Calculated properties

We ran r2SCAN on the N-N pair (N(S)–N(S)) in 2H-tungsten disulfide (2H polytype, at the measured lattice, charge 0, atom: S with 3 W at 2.42 to 2.45 Å and 1 N at 2.71 Å, 2.7 Å from the defect) and found that its ground-state Bader charge of S is -0.67 e and its Bader charge difference Δq of S (defective minus pristine crystal) is 0.02 e.
We ran r²SCAN on r²SCAN+rVV10 geometries on an S atom (in F3S, which has no bond to the surface; bonded to 3 F) of reacted SF6 (split into F3S (with no bond to the surface) and 3 × F (on Ru)) on Ru(0001) slab with an ordered (2×2) overlayer of O adatoms in threefold hcp positions (¼ monolayer) (adsorbed at an areal density of 0.99/nm²) (remark: other products may be lower) and found that its ground-state Bader charge of S is 2.63 e.
When a H interstitial (H(i)) in 2H-molybdenum disulfide (space group P6_3/mmc) (2H phase, at the experimental lattice parameters, q = +1) is calculated with r2SCAN, the net Bader charge of one sulfur atom located 1.4 Å from the centre of the defect is -0.50 e, the mean QTAIM charge q(S) of 3 atoms 2.6 Å from the centre of the defect is -0.66 e, the mean QTAIM charge q(Mo) of 4 atoms 3.4 Å from the centre of the defect is 1.23 e, the mean QTAIM charge q(S) of 6 atoms 3.4 Å from the centre of the defect is -0.62 e, the net Bader charge of one sulfur atom located 4.1 Å from the centre of the defect is -0.62 e and the net Bader charge of one sulfur atom located 4.3 Å from the centre of the defect is -0.61 e.